We ran SevenNet-l3i5 (machine-learned potential) on TiMnO4 (I-4m2) and found that its volume is 11.4 Å³ per atom.